[DFT-PBEsol] triclinic NiBiAsO5 (space group P-1), neutral Bi monovacancy, supercell of 32 atoms (remark: doubtful: the moment doesn't fit the electron count, so bands are partly filled on this k-mesh): total magnetic moment per cell = 5.593 Bohr magnetons, maximum site-projected spin moment = 1.488 Bohr magnetons
[DFT (r2SCAN)] tetragonal Rb2Cu2TiS4 (space group P42/mcm), Cd substitutional on Cu, 1-in-8 replacement: total magnetic moment per cell = 1 Bohr magnetons, maximum site-projected spin moment = 0.355 Bohr magnetons
[DFT-PBEsol] tetragonal Ba3SiO5 (space group I4/mcm), Re substitutional on Si, 1-in-4 replacement: total magnetic moment per cell = 1 Bohr magnetons, maximum site-projected spin moment = 0.345 Bohr magnetons
[r2SCAN+D4] tetragonal Cs3CdBr5 (space group I4/mcm), neutral Cs monovacancy (10-fold site), supercell of 36 atoms: total magnetic moment per cell = 1 Bohr magnetons, maximum site-projected spin moment = 0.194 Bohr magnetons
[DFT (r2SCAN)] CsKPdH4 (space group I-4m2), Sr substituting for Cs, 1 in 4 (remark: doubtful): total magnetic moment per cell = 0.157 Bohr magnetons, maximum site-projected spin moment = 0.009 Bohr magnetons
[DFT (r2SCAN)] monoclinic Li2MnBr5 (space group Cm), Co substitutional on Mn, 1-in-4 replacement: total magnetic moment per cell = 2 Bohr magnetons, maximum site-projected spin moment = 3.866 Bohr magnetons
[DFT (LDA)] trigonal RuAgF6 (space group P-31c), O substitutional on F, with 8.33% oxygen: total magnetic moment per cell = 3 Bohr magnetons, maximum site-projected spin moment = 1.855 Bohr magnetons
[DFT-PBEsol] trigonal RbMgBiCl6 (space group P312), neutral H at an interstitial site, supercell of 27 atoms: total magnetic moment per cell = 1 Bohr magnetons, maximum site-projected spin moment = 0.307 Bohr magnetons
[SOGGA] stannite Cu2ZnSiTe4 (space group I-42m), Zr substituting for Cu, 1 in 10 (remark: doubtful): total magnetic moment per cell = 0.239 Bohr magnetons, maximum site-projected spin moment = 0.063 Bohr magnetons
[DFT (LDA)] tetragonal TaVO5 (space group P4/nmm), neutral vanadium monovacancy, supercell of 28 atoms: total magnetic moment per cell = 5 Bohr magnetons, maximum site-projected spin moment = 0.955 Bohr magnetons
[B1WC] monoclinic CdZn6Se3Te4 (space group Cm), Bi substitutional on Te (site 2 of 4), 1-in-12 replacement (remark: doubtful): total magnetic moment per cell = 0.000 Bohr magnetons, maximum site-projected spin moment = 0.000 Bohr magnetons
[DFT-PBEsol] orthorhombic In5P2AsSb2 (space group F222), Fe substitutional on In (next to 4 Sb), 1-in-15 replacement (remark: doubtful: the moment doesn't fit the electron count, so bands are partly filled on this k-mesh): total magnetic moment per cell = 3.741 Bohr magnetons, maximum site-projected spin moment = 2.816 Bohr magnetons
[r2SCAN+rVV10] rhombohedral Mg3Ni5O8 (space group R-3m), Cu substitutional on Ni (site 1 of 3), 1-in-10 replacement (remark: not the ground state): total magnetic moment per cell = 17 Bohr magnetons, maximum site-projected spin moment = 1.674 Bohr magnetons
[DFT-PBEsol] tetragonal NaBTiO4 (space group I-4), Cd substitutional on B, 1-in-5 replacement: total magnetic moment per cell = 1 Bohr magnetons, maximum site-projected spin moment = 0.052 Bohr magnetons
[r2SCAN+D3(BJ)] orthorhombic KNbO3 (space group Amm2), Sn substitutional on Nb, 1-in-8 replacement (remark: doubtful: the moment doesn't fit the electron count, so bands are partly filled on this k-mesh): total magnetic moment per cell = 0.556 Bohr magnetons, maximum site-projected spin moment = 0.043 Bohr magnetons
[r2SCAN+D3(BJ)-ATM] orthorhombic Ba2CaF6 (space group Immm), Cs substitutional on Ba, 1-in-8 replacement: total magnetic moment per cell = 1 Bohr magnetons, maximum site-projected spin moment = 0.152 Bohr magnetons